According to r2SCAN, a tetragonal ordered MgSe0.2S0.8(110) slab (I4/mmm) (Mg5SeS4-terminated, with Mg5SeS4 beneath) has a change in distance of the outermost Se atoms from the slab midplane on relaxation of 0.29 Å and a change in distance of the outermost S atoms from the slab midplane on relaxation of 0.01 Å.
According to r2SCAN, a cubic Co1 La4 Mg1(110) slab (F-43m) (terminated by 2 La (out of 5 La), with Co, 3 La (out of 5 La) and Mg beneath) has a change in distance of the outermost La atoms from the slab midplane on relaxation of -0.04 Å.
According to r2SCAN, a ZrCuSiAs-type LaZnAsO(101) slab (La-terminated, with ZnO beneath) has a change in distance of the outermost La atoms from the slab midplane on relaxation of -0.18 Å.
According to r2SCAN, the (10-12) surface of Ba2SrO3 (P-3m1) (ending in Ba2SrO3 over Ba2SrO3) has a change in distance of the outermost O atoms from the slab midplane on relaxation of -0.13 Å, a change in distance of the outermost Ba atoms from the slab midplane on relaxation of 0.05 Å and a change in distance of the outermost Sr atoms from the slab midplane on relaxation of -0.16 Å.
According to r2SCAN, a (100) slab of naldrettite (Pd2Sb) (Pd2Sb-terminated, with Pd2Sb beneath) has a change in distance of the outermost Sb atoms from the slab midplane on relaxation of 0.03 Å.
According to r2SCAN, an orthorhombic B1 Ga1 O4 Pb1(100) slab (Pnma) (terminated by O (out of 3 O), with B, 2 O (out of 3 O) and O beneath) has a change in distance of the outermost O atoms from the slab midplane on relaxation of -0.79 Å.
At the r2SCAN level, the (103) surface of Ru2Al3 (I4/mmm) (ending in Al over Ru) shows a change in distance of the outermost Al atoms from the slab midplane on relaxation of -0.07 Å.
At the r2SCAN level, a monoclinic Ca4 Ga1 Nb1 O8(001) slab (P21/c) (O-terminated, with O and CaO beneath) shows a change in distance of the outermost O atoms from the slab midplane on relaxation of -0.06 Å.
According to r2SCAN, an orthorhombic Ca2 Li1 Si3(010) slab (Pnnm) (Li-terminated, with Ca beneath) has a change in distance of the outermost Li atoms from the slab midplane on relaxation of -0.10 Å.
According to r2SCAN, an orthorhombic Cd2 O3 Zn1(010) slab (Imm2) (Cd-terminated, with O beneath) has a change in distance of the outermost Cd atoms from the slab midplane on relaxation of -0.22 Å.
According to r2SCAN+rVV10, a (010) slab of orpiment (arsenic(III) sulfide) (S-terminated, with S and As beneath) has a change in distance of the outermost S atoms from the slab midplane on relaxation of -0.02 Å.
According to r2SCAN+U, a tetragonal Ca2 Cl1 Fe1 O3(102) slab (P4/nmm) (O-terminated, with Fe, Ca, O and O beneath) has a change in distance of the outermost O atoms from the slab midplane on relaxation of 0.01 Å.
According to r2SCAN, an orthorhombic Ta3 W1(001) slab (Cmcm) (Ta3 W1-terminated, with Ta3 W1 beneath) has a change in distance of the outermost Ta atoms from the slab midplane on relaxation of -0.06 Å and a change in distance of the outermost W atoms from the slab midplane on relaxation of -0.15 Å.
At the r2SCAN level, a tetragonal Au1 Fe2 Pd3(100) slab (P4/mmm) (terminated by half a plane of Fe2Au, with 3 Pd beneath) shows a change in distance of the outermost Fe atoms from the slab midplane on relaxation of -0.33 Å and a change in distance of the outermost Au atoms from the slab midplane on relaxation of 0.11 Å.
At the r2SCAN level, a rhombohedral Al1 C1 O1 Sc1(01-12) slab (R-3m) (Al-terminated, with O beneath) shows a change in distance of the outermost Al atoms from the slab midplane on relaxation of -0.35 Å.
At the r2SCAN level, the (0001) surface of Y5Tl3 (P63/mcm) (ending in half a plane of Y over Y3Tl3) shows a change in distance of the outermost Y atoms from the slab midplane on relaxation of -0.16 Å.
At the r2SCAN level, a (101) slab of tetragonal dihafnium silicide (Hf2Si) (I4/mcm) (Hf-terminated, with Si beneath) shows a change in distance of the outermost Hf atoms from the slab midplane on relaxation of -0.14 Å.
At the r2SCAN level, a tetragonal LiCa2C3H(201) slab (P4/mbm) (terminated by half a plane of H, with C beneath) shows a change in distance of the outermost H atoms from the slab midplane on relaxation of -0.20 Å.
According to r2SCAN+U, the (100) surface of BiMnO(AsO4) (P-1) (ending in BiO over O) has a change in distance of the outermost Bi atoms from the slab midplane on relaxation of -0.15 Å and a change in distance of the outermost O atoms from the slab midplane on relaxation of -0.03 Å.
At the r2SCAN level, a tetragonal Cu2 Ge2 Sm1(101) slab (I4/mmm) (terminated by half a plane of Sm, with Cu beneath) shows a change in distance of the outermost Sm atoms from the slab midplane on relaxation of -0.33 Å.
At the r2SCAN level, a (010) slab of orthorhombic dicobalt arsenide (Co2As) (Amm2) (Co-terminated, with As beneath) shows a change in distance of the outermost Co atoms from the slab midplane on relaxation of -0.20 Å.
According to r2SCAN, the (010) surface of Ag2S (Cmcm) (ending in S over Ag) has a change in distance of the outermost S atoms from the slab midplane on relaxation of 0.05 Å.
At the r2SCAN level, the (001) surface of DyFe2Ge2 (I4/mmm) (ending in half a plane of Dy over Ge) shows a change in distance of the outermost Dy atoms from the slab midplane on relaxation of -0.37 Å.
At the r2SCAN level, the (100) surface of AgAu3Zn2 (Cmmm) (ending in AgAu3Zn2 over AgAu3Zn2) shows a change in distance of the outermost Zn atoms from the slab midplane on relaxation of -0.06 Å and a change in distance of the outermost Ag atoms from the slab midplane on relaxation of 0.21 Å.